Calculated properties

FeSbTe [P2_1/c]
functional: AM05
calculated E_g^dir: 0.477 eV